{"compound": "Rb4SmTm3Se8", "space_group": "R-3m", "method": "r2SCAN+rVV10 shifted to the HSE06 gap", "remark": "4f levels left out", "calculated absorption threshold measured from the band-gap energy [eV]": 0.73, "photon energy hν at the 10 per micron onset of direct absorption [eV]": 3.56, "589 nm absorption coefficient due to k-conserving transitions [per μm]": 0.00, "photovoltaic efficiency limit of a 0.5 μm film from direct optical transitions [%]": 2.1}
{"compound": "LaBiOSe2", "space_group": "P4/nmm", "method": "r2SCAN+rVV10 shifted to the HSE06 gap", "calculated absorption threshold measured from the band-gap energy [eV]": 0.00, "photon energy hν at the 10 per micron onset of direct absorption [eV]": 1.40, "589 nm absorption coefficient due to k-conserving transitions [per μm]": 53, "photovoltaic efficiency limit of a 0.5 μm film from direct optical transitions [%]": 31.4}